First-principles data

- interstitial H near the interface of SiO2 on Si0.5Ge0.5(001) strained to Si, 1.1 Å into the amorphous SiO2 from interface 2, bonded to 1 O at charge +1, bonded to 1 Si at charge -1: hybrid DFT (HSE06) (remark: one site in one model; its rebonding leaves an atom further out short of a bond; this method missed its lab check; includes rebonding) vertical charge transition level above the Si0.5Ge0.5 VBM (charge 0 → +1) -0.15 eV, reorganisation energy released in charge state +1 after vertical charge transition from 0 0.36 eV, ΔQ (+1/0) 6.0 amu^½ Å